First-principles data

bare AlN(10-10), Cl atom (bonded to 2 Al of the surface) of the adsorbed product of the step TiCl4 → TiCl3* + Cl*, coverage 1.08 per nm² | r²SCAN on r²SCAN+rVV10 geometries (remark: the product may have lower forms) | initial-state Bader charge of Cl (no core hole) -0.84 e | QTAIM charge of Cl in the presence of the core hole, including the hole's charge -0.05 e | change in adsorbate Bader electron population from the ground state to the core-hole state (overestimates electron transfer) 0.15
amorphous 2:3:1 indium-gallium-zinc oxide, Ga atom (bonded to 4 O; 2.51 Å from the defect) at interstitial H (charge +1; as a hydroxyl; nearest metals Ga at 2.5 Å, In at 2.6 Å, Zn at 2.7 Å, In at 2.8 Å and Ga at 2.8 Å) | HSE06 on r²SCAN geometries (remark: such values missed their lab check; a learned potential made the glass) | ⁷¹Ga QCC (C_Q) 25.1 MHz
hydroxylated m-HfO$_{2}$($\bar{1}$11) with 2.3 terminal and 2.3 bridging OH groups per nm², band of the bend of OH bonded to two Hf (mixed with the bend of CH bonded to two C and Ru; the 2nd highest in wavenumber of 4 such; one mode per cell) at the reacting site after the step O-H* + RuCp2 → O-Ru(C5H5)* + CpH, 1.3 nm² cell | PBEsol (remark: not checked against measurements; the product may have lower forms; rough, from few k-points) | IR intensity per cell summed over both in-plane directions 77 km/mol
HF-mediated Si–N bond cleavage in the Si(OH)$_{3}$-NH$_{2}$ cluster model of SiN_x in water, 2 further explicit waters, etchant at 1 mol/L, associative path | r²SCAN-D4/SMD//B3LYP-D4 (remark: this method missed its lab check; ωB97M-V's Si-N barriers are far below those from measured etch rates) | ΔG‡ at 25 °C (maximum rise in G from the reactants or any prior minimum) 23.3 kJ mol⁻¹ | log10 of the per-bond transition state theory rate in s⁻¹ at 25 °C in 1 M etchant 8.7
rhombohedral barium titanium oxide, Rh at the Ti position | r²SCAN | rhodium Bader net charge at a total defect charge of +2 1.95 e | rhodium Bader net charge at a total defect charge of +1 1.80 e | rhodium Bader net charge at a total defect charge of 0 1.62 e | rhodium Bader net charge at a total defect charge of -1 1.40 e | rhodium Bader net charge at a total defect charge of -2 1.14 e
low-cristobalite SiO$_{2}$ (101) facet carrying trimethylsilyloxy groups at 2.4/nm² and OH at 2.4/nm², N atom (in a molecule with no bond to the surface; bonded to 2 C and Zr; one of 4 alike) of intact adsorbed Zr(NMe2)4, coverage 0.61 per nm² | r²SCAN ΔSCF on r²SCAN+rVV10 geometries (remark: not checked against measurements; one of several forms of this termination) | N 1s CLS (reference: N coordinated to 2 C and 1 Zr in a free Zr(NMe2)4 molecule) -0.81 eV | initial-state N 1s binding-energy shift vs. N bound to 2 C and Zr in Zr(NMe2)4(g) -0.18 eV | screening part of the nitrogen 1s chemical shift, ref. N bound to 2 C and Zr in gaseous TDMAZ -0.63 eV
a 2-atom Au cluster on TiN(111), with a full layer of F in the places of the next N, lowest form found, unreacted with the surface | RPBE (remark: the same calculation in r2SCAN+rVV10 missed its lab check; the intact adatom is only metastable; an idealized termination) | cluster binding energy per atom vs. separated adatoms on the surface (positive = bound) 0.99 eV | E_(N−1) + E$_{1}$ − E$_{N}$ (adsorbed clusters and isolated adatom) 1.99 eV
hydrolytic cleavage of the silicon–oxygen bond of the SiO$_{2}$ model compound SiF$_{3}$-OSiH$_{3}$ by H2O in an aqueous medium, no further explicit waters, etchant at 1 mol/L, associative path | r²SCAN-D4/SMD//B3LYP-D4 (remark: this method missed its lab check; the change with temperature is unreliable) | log10 of the per-bond transition state theory rate in s⁻¹ at 80 °C in pure H2O -3.1 | log10 of the per-bond transition state theory rate in s⁻¹ at 160 °C in pure H2O -1.0
gaseous TaClBr4, name: tetrabromochlorotantalum | binary-encounter-Bethe (BEB) theory on G0W0 levels//ωB97X-D3(BJ) (remark: not checked against measurements) | total electron ionization cross section at 100 eV 23.2 Å² | total electron ionization cross section at 200 eV 17.5 Å² | total electron ionization cross section at 500 eV 9.83 Å² | total electron ionization cross section at 1000 eV 5.85 Å²
antipolar orthorhombic Pbca Hf$_{0.5}$Zr$_{0.5}$O$_{2}$ with an erbium cation fraction of 6.25% and a compensating oxygen-vacancy concentration of 1.56% of O sites, clamped to the polar phase's (111) plane at +2% biaxial strain, in its own lowest orientation, one quasi-random Hf15Zr15Er2O63 cell | r²SCAN+rVV10 | volume/cation 34.41 Å^3 | mean biaxial stress (tension positive) 7.3 GPa
Cl$_{2}$ on clean Pd(111), coverage 0.95 per nm², reacted: split into 2 × Cl (on Pd), 1 Cl-Cl bond opened | RPBE | shortest bond length between an Cl atom of the adsorbate and an Pd atom of the surface 2.48 Å
aqueous HF$_{2}$⁻ etching of the Si-O bond of Si(CH$_{3}$)$_{2}$-O in the ring cluster Si(CH$_{3}$)$_{2}$O(SiH$_{2}$O) (model of a low-k organosilicate dielectric), 3 further explicit waters, etchant at 1 mol/L, associative path | PBE0-D3(BJ)/SMD//B3LYP-D4 (remark: this method missed its lab check) | ΔG‡ at 25 °C (maximum rise in G from the reactants or any prior minimum) 38.5 kJ mol⁻¹ | log10 of the per-bond transition state theory rate in s⁻¹ at 25 °C in 1 M etchant 6.1
m-Hf$_{0.5}$Zr$_{0.5}$O$_{2}$ (001) slab in vacuum (P21/c, 2 cation layers), Hf and Zr in alternate planes, with 2 × (O replaced by 2 F) on each face per 27 Å² cell | PBEsol on r²SCAN+rVV10 geometries (remark: not checked against measurements) | magnitude of the vacuum-level offset between the two faces 0.07 eV
Ta$_{2}$O$_{5}$ glass, one Kr atom | r²SCAN on r²SCAN+rVV10 geometries (remark: not checked against measurements; a learned potential made the glass; in some cells one of the path's saddles is unconfirmed, so the barrier may be too low, or the energy may include a settling of the glass) | gas permeation barrier, taken as the maximum insertion energy along the easiest path through the glass with respect to the free gas (median of 5 supercells) 4.08 eV | median diffusion barrier over 5 cells (highest point on the lowest-barrier path through the glass, relative to the lowest-energy site) 3.21 eV
α-aluminium oxide [R$\bar{3}$c, #167], complex formed by C at the Al position and Mg at the Al position, charge -1, spin 1/2, about C1 symmetry | r²SCAN on HSE06 geometries | net spin magnetization summed over all Al sites 0.04 electrons | net spin magnetization summed over all C sites 0.72 electrons | net spin magnetization summed over all Mg sites 0.00 electrons | net spin magnetization summed over all O sites 0.23 electrons
wurtzite gallium(III) nitride [P6$_{3}$mc, #186], complex formed by Fe at the Ga position and interstitial N, net spin 4 μB at charge +2 and 3 μB at charge +1 | DD-r²SCAN (remark: may be a broken-symmetry spin state; such values missed their lab check) | vertical emission energy for radiative electron capture at charge state +2 2.09 eV | E$_{opt}$ (vertical), hole photoionization to the valence band from charge +2 1.60 eV